First-principles data

We ran HSE on a vacancy of Zn next to a vacancy of Zn in zinc-blende ZnSe (F-43m) (in its lowest form at each charge) (remark: the pair may not be bound; not checked against measurements) and found that its change in charged-state formation energy at E_F = VBM, q = -4, hydrostatic ΔV/V = -1.5% is -108 meV, its change in charged-state formation energy at E_F = VBM, q = -4, hydrostatic ΔV/V = +1.5% is 74 meV, its formation energy relative to the unstrained crystal at -2% biaxial strain in the (001) plane, most stable orientation, defect charge -4, Fermi energy at the valence band edge is -401 meV, its formation energy relative to the unstrained crystal at +2% biaxial strain in the (001) plane, most stable orientation, defect charge -4, Fermi energy at the valence band edge is -344 meV, its change in defect formation energy at -1% strain under uniaxial stress along [110] for charge state -4, most favorable orientation, Fermi level at the VBM is -218 meV and its change in defect formation energy at +1% strain under uniaxial stress along [110] for charge state -4, most favorable orientation, Fermi level at the VBM is -82 meV.